Computed values

r2SCAN gives orthorhombic MgAu4In (Cmmm) an imaginary part of the interband dielectric function at 0.5 eV of 35, an imaginary part of the interband dielectric function at 0.75 eV of 43, an imaginary part of the interband dielectric function at 1 eV of 38, an imaginary part of the interband dielectric function at 1.25 eV of 24, an imaginary part of the interband dielectric function at 1.5 eV of 16 and an imaginary part of the interband dielectric function at 2 eV of 8.5. r²SCAN+U+rVV10 gives triclinic CuSn(NH3)2(OH)6 (P-1) a distance between the nearest hydrogen and oxygen atoms of 0.98 Å, a distance between the nearest nitrogen and hydrogen atoms of 1.02 Å, a distance between the nearest nitrogen and copper atoms of 1.99 Å and a distance between the nearest tin and oxygen atoms of 2.05 Å.